Simulation summary

BaLaCuSe2S [Cmcm, no. 63]
functional: r2SCAN+rVV10 shifted to the HSE06 gap
calculated absorption edge offset above Eg: 0.63 eV
direct absorption onset at α = 10 μm⁻¹: 3.58 eV
absorption coefficient at 589 nm from direct transitions: 0.00 per μm
η_max of an ideal 0.5 μm thick solar cell (direct transitions only): 7.8 %

Y2WO6 [P212121]
functional: r2SCAN + SOC
valence-band spin splitting: 0.00 meV
spin-orbit-induced spin splitting in the conduction band: 6 meV
spin-splitting strength α in the conduction band: 0.09 eV Å

Li2NiZrO4 [I-4m2, no. 119]
functional: r2SCAN+U
me*: 0.69 m_e

Sr3Fe2PdO9 [P-3m1, no. 164]
functional: r2SCAN+U
G: 86.4 GPa
Young's modulus: 219 GPa
lateral contraction ratio ν: 0.27
crystal density: 5.91 g cm⁻³
K: 158 GPa
A^U: 0.03

CaSc2ZrO6 [R3]
functional: r2SCAN + SOC
valence-band spin splitting: 0.00 meV
spin-orbit-induced spin splitting in the conduction band: 16 meV

La2Pd6Zn [P-3m1, no. 164]
functional: r2SCAN
distance between the nearest palladium and zinc atoms: 2.52 angstrom
distance between the nearest lanthanum and palladium atoms: 2.96 angstrom

NiRh2Ir8 [C2/m]
functional: r2SCAN
elastic modulus c11: 625 GPa
elastic modulus c12: 236 GPa
elastic modulus c13: 170 GPa
elastic modulus c22: 541 GPa
elastic modulus c23: 240 GPa
elastic modulus c33: 618 GPa

PaGeO4Cl [C2/m, no. 12]
functional: r2SCAN
4p orbital population per Ge atom (occupied states): 0.9
VBM-referenced center of mass of the occupied Ge 4p partial DOS: -4.15 eV
2p orbital population per O atom (occupied states): 4.7
VBM-referenced center of mass of the occupied O 2p partial DOS: -2.45 eV
3p orbital population per Cl atom (occupied states): 5.3
VBM-referenced center of mass of the occupied Cl 3p partial DOS: -1.05 eV

NaPd4As3 [Imm2, no. 44]
functional: r2SCAN
Pd 4d projected DOS at the Fermi level (states/eV per Pd atom): 0.31
As 4s projected DOS at the Fermi level (states/eV per As atom): 0.042
As 4p projected DOS at the Fermi level (states/eV per As atom): 0.61

SrPuCl4 [C2/c]
functional: r2SCAN+rVV10
atomic volume: 26.6 Å³/atom

BaPt3Ge3 [Pm-3n, no. 223]
functional: r2SCAN
ε1 at 633 nm: -7.7
imaginary part of the dielectric function at 633 nm: 11

SrGa3Al4 [P4/mmm, no. 123]
functional: r2SCAN
G: 44.0 GPa
Young's modulus: 108 GPa
lateral contraction ratio ν: 0.22
crystal density: 4.17 g cm⁻³
K: 64.3 GPa
A^U: 0.18